DFT results

Formula	Space group	Functional	Remark	ω_max(Γ) [cm^-1]
monoclinic WGe2SiO8	No. 5	PET-OMat-S (machine-learned potential)	without LO-TO splitting	1036